## tetragonal SmBi3O4Cl4 (space group P4mm)
HSE06 results
remark: 4f levels left out
theoretical smallest direct gap: 4.20 eV
theoretical band-gap energy (incl. SOC): 3.34 eV